When Mo3As2P (R32) is calculated with LDA (remark: doubtful: it includes the strain energy of another functional's geometry), the mixing energy relative to MoP and MoAs in the P-6m2 structure is 18.29 meV/atom.